Compound & Symmetry & System & Method & Remark & Result \\
\hline
Cl$_{4}$Cs$_{2}$I$_{2}$Te & I4/m & - & r2SCAN meta-GGA & - & lattice constant a 8.045 Å; c-axis lattice parameter 10.51 Å; density 3.852 g/cm³; mean nearest-neighbour distance 2.936 Å \\
MoNiSi & Imma & on the lattice of MoNiGa & r2SCAN meta-GGA & - & λ$_{e}$-ph 0.631; electron MFP at 300 K 2.876 nm \\
AgAu$_{2}$Sn & Pm & - & GGA-PBEsol & - & average DOS within approximately ±0.2 eV of the Fermi level 0.323 states/eV per atom; avg. Fermi velocity v$_{F}$ 8.973 10⁵ m/s; Voigt–Reuss–Hill shear modulus 11.84 GPa; polycrystalline Young's modulus (Hill) 34.20 GPa; direction-averaged Drude plasma frequency 6.720 eV; (ρλ)_avg over directions 11.82 10⁻¹⁶ Ω m² \\
As$_{2}$IrLa & R$\bar{3}$m & - & optB88-vdW & - & average DOS within approximately ±0.2 eV of the Fermi level 0.067 states/eV per atom \\
GeLi$_{2}$PbS$_{3}$Se & Cm & - & GGA-PBEsol & - & average high-frequency dielectric constant 8.360; static refractive index n(0) averaged over directions 2.891 \\
AgMgZn & P$\bar{6}$m2 & - & PET-MAD-S 1.6 (machine-learned potential) & - & B$_{0}$ 72 GPa \\
AsGa$_{6}$P$_{2}$Sb$_{3}$ & C2/m & - & PET-OMAD-S (machine-learned potential) & - & Voigt–Reuss–Hill shear modulus 23.45 GPa; polycrystalline Young's modulus (Hill) 63.09 GPa; Poisson's ratio (Hill) 0.345; polycrystalline longitudinal sound velocity 3.961 km/s; transverse sound velocity v$_{t}$ of the polycrystalline aggregate 1.925 km/s; Debye characteristic temperature from elastic data 236.7 K \\
Bi5SbO8S & P1 & - & r2SCAN meta-GGA & - & average high-frequency dielectric constant 5.943; static refractive index n(0) averaged over directions 2.438 \\
FHK & C2/m & - & GGA-PBEsol & - & density 1.909 g/cm³; mean nearest-neighbour distance 1.877 Å; lattice constant a 5.224 Å; b 5.212 Å; cell angle beta (conventional cell) 97.21 degrees; mean distance d$_{avg}$ of the 5 nearest atoms from the K site 2.612 Å \\
Cd$_{5}$Se$_{4}$Te$_{2}$Zn & P3m1 & - & Stillinger-Weber (force field) & - & second-order elastic constant C$_{44}$ 21.80 GPa; Poisson's ratio (Hill) 0.290; polycrystalline longitudinal sound velocity 3.775 km/s; transverse sound velocity v$_{t}$ of the polycrystalline aggregate 2.052 km/s; Debye characteristic temperature from elastic data 222.7 K \\
Ba$_{2}$Br$_{2}$HgOS & Cm & - & SevenNet-0 (machine-learned potential) & - & B$_{0}$ 23 GPa \\
AuPbAs & P3m1 & - & HSE06 hybrid DFT & doubtful & avg. Fermi velocity v$_{F}$ 10.71 10⁵ m/s \\